| formula | space group | functional | crystallographic density D_x [g/cm3] | energy above the lowest-energy combination of other phases [meV per atom] | E_coh [eV per atom] |
|---|---|---|---|---|---|
| Ba3SrGe2 | P21/m | r²SCAN | 4.73 | 0 | 3.26 |